First-principles data

Task: estimate the r2SCAN ΔSCF result for a Zr atom (bonded to 5 O at 2.05 to 2.14 Å and 1 N at 2.13 Å; 2.1 Å into the amorphous ZrO2 from the electrode's outer plane) in a stack of amorphous ZrO2 between TiN(001) electrodes (remark: atoms' shifts narrowly missed their lab check; one small model of the interface; the stack has a lower, rebuilt form; a final state screened by an electron from the metal, up to 1 eV under the poorly screened one; the oxide's binding energies are probably too high).
Answer: offset of the solid's Fermi-referenced Zr 3d binding energy from the vacuum-referenced Zr 3d ionization energy of gaseous ZrF4 -9.99 eV